Compound & Space group & Method & Calculated bandgap energy [eV] \\
\hline
Br1 Cs1 I2 Pb1 & Pnma & HSE06+D3 & 2.37 \\